Q: What does DFT-r2SCAN give for Ba₉Sn₅Br₁₆ in P3m1?
A: The density is 4.67 g/cm³, the energy above competing phases is 28 meV/atom, the cohesive energy is 3.94 eV/atom and the states at Fermi level is 0.09 per eV per atom.

Task: estimate the r2SCAN+U result for RaCu₂O₄ in Cmmm.
Answer: computed least direct gap 1.58 eV

Q: What does Meep, on r2SCAN with the gap of HSE06 give for TiFeIrAl in F-43m?
A: The wire grid's extinction ratio at 365 nm is 52.9 dB and the wire grid's transmittance at 365 nm is 49 %.

Task: estimate the r2SCAN+U result for CuPt₂SnO₇ in P-1.
Answer: shear modulus 69 GPa and Young's modulus 184 GPa

Q: What does r2SCAN, from the optical spectrum give for Mg₂Cu₃Zn in P6₃/mmc?
A: The plasma energy of the free electrons is 5.97 eV.

Q: What does DFT-r2SCAN give for K2NaSbSeS3 in Pnma?
A: The electronic permittivity is 4.00.

Q: What does DFT-r2SCAN give for Na₄B₅C₅ in Cm?
A: The formation energy is -0.1 eV per atom.

Task: estimate the DFT-r2SCAN result for Ta₃O in R-3c.
Answer: net magnetic moment 0.0 μB per atom

Q: What does DFT-r2SCAN give for BaPbAl₄O₈ in Pm?
A: The volume is 14 Å³ per atom.

Task: estimate the r2SCAN+rVV10 result for ordered GeTe₀.₂₅Se₀.₇₅ in R3m.
Answer: formation energy -0.1 eV per atom

Task: estimate the DFT-r2SCAN result for Ta₆Si₅ in Ibam.
Answer: formation energy -0.5 eV per atom

Task: estimate the r2SCAN+rVV10 result for ordered In₀.₅Ga₀.₅S in P6₃mc.
Answer: density 4.32 g/cm³, energy above competing phases 43 meV/atom and cohesive energy 3.64 eV/atom

Q: What does DFT-r2SCAN give for NaLi₃CaC₁₈As in P3m1?
A: The volume is 11 Å³ per atom.

Task: estimate the DFT-r2SCAN result for the (061) facet of Li₄Ag₃Se in Cmcm.
Answer: surface energy 0.6 J/m²

Task: estimate the DFT-r2SCAN result for Cs₃KHf₂O₆ in Ama2.
Answer: electronic permittivity by r2SCAN 3.19

Task: estimate the r2SCAN+rVV10 result for CuZn2 in P21/m.
Answer: net magnetic moment 0.0 μB per atom